DFT results

Al4N3F3(100) surface (No. 5), 16.4 Å thick layer | GGA-PBE | mean distance to the nearest neighbour 1.870 Å | distance between the film's outermost nuclei 15.70 Å | shortest distance between two atoms 1.800 Å
orthorhombic YMnO3(100) surface (No. 62), 11.2 Å thick layer | GGA-PBEsol | mean distance to the nearest neighbour 1.973 Å | distance between the film's outermost nuclei 10.09 Å | shortest distance between two atoms 1.846 Å
TiSnSe4(110) surface (No. 74), 10.6 Å thick layer | GGA-PBE | mean distance to the nearest neighbour 2.539 Å | distance between the film's outermost nuclei 8.843 Å | shortest distance between two atoms 2.418 Å
SnPtSe4 (No. 12), sheet, 2-layer slab | PBE+D3(BJ) | mean distance to the nearest neighbour 2.560 Å | height between the outermost atoms 8.540 Å | mean spacing of the layers 5.501 Å